DFT results

RaCo$_{2}$F$_{6}$ [#162]
functional: r2SCAN+U
total magnetic moment per atom: 0.67 μB per atom

Mg$_{2}$ZnBi$_{2}$ [#156]
functional: r2SCAN+rVV10
calculated E$_{g}$ (with SOC): 0.00 eV

Y$_{4}$Au$_{5}$In [#123]
functional: DFT (r2SCAN)
D(E$_{F}$) with spin-orbit interaction: 0.54 per eV per atom

RbNpS2 [P63/mmc]
functional: r2SCAN+rVV10
distance between the nearest neptunium and sulfur atoms: 2.84 angstrom
distance between the nearest rubidium and sulfur atoms: 3.33 angstrom

CsKNa$_{2}$Te$_{2}$ [#99]
functional: r2SCAN+rVV10
E$_{hull}$: 22 meV per atom
energy of cohesion: 2.70 eV/atom
density: 3.51 g/cc
DFT+SOC formation energy: -1.197 eV/atom

Rh$_{2}$AuZn$_{9}$ [#123]
functional: DFT (r2SCAN)
distance between the nearest rhodium and zinc atoms: 2.63 angstrom
shortest Zn–Zn distance: 2.64 angstrom
distance between the nearest gold and zinc atoms: 2.69 angstrom

Mo$_{2}$PdPt$_{3}$ [#25]
functional: DFT (r2SCAN)
mean Bader atomic volume of molybdenum: 12.8 Å³
mean Bader atomic volume of palladium: 14.7 Å³
mean Bader atomic volume of platinum: 16.6 Å³

Yb$_{7}$Au$_{3}$ [#186]
functional: DFT (r2SCAN)
average QTAIM charge of Yb: 0.94 e
average QTAIM charge of Au: -2.19 e

Ti$_{2}$NbBi [#123]
functional: DFT (r2SCAN)
bandwidth of hyperbolic dispersion: 0.00 eV
mean interband ε″ (800–2500 nm): 39

Ba$_{2}$NiGa [#160]
functional: r2SCAN+rVV10
DOS at E$_{F}$: 0.86 per eV per atom

RbRh(SeO4)2 [R-3]
functional: DFT (r2SCAN)
distance between the nearest selenium and oxygen atoms: 1.62 angstrom
distance between the nearest rhodium and oxygen atoms: 2.02 angstrom
distance between the nearest rubidium and oxygen atoms: 3.01 angstrom

NiPtNbO$_{6}$ [#102]
functional: r2SCAN+U
distance between the nearest niobium and oxygen atoms: 1.95 angstrom
distance between the nearest platinum and oxygen atoms: 1.95 angstrom
distance between the nearest nickel and oxygen atoms: 2.02 angstrom

Ca3Au4Sn2 [C2/m]
functional: DFT (r2SCAN)
D(E$_{F}$) with spin-orbit interaction: 0.37 per eV per atom

Sr$_{2}$CoZrO$_{6}$ [#225]
functional: r2SCAN+U
electron occupation of the 3d subshell per cobalt atom: 6.8
Co 3d-band center vs. VBM (occupied states): -3.76 eV
electron occupation of the 4d subshell per zirconium atom: 1.9
Zr 4d-band center vs. VBM (occupied states): -3.26 eV
electron occupation of the 2p subshell per oxygen atom: 5.1
O 2p-band center vs. VBM (occupied states): -2.23 eV

TcI4 [P2/c]
functional: hybrid DFT (HSE06)
calculated band-gap energy: 1.45 eV

Ca4MgZn [P4/mmm]
functional: DFT (r2SCAN)
optical absorption per unit volume of a small spherical particle in water between 400 and 700 nm: 53 μm²/μm³
optical absorption per unit volume of a small spherical particle in water between 700 and 1350 nm: 4.6 μm²/μm³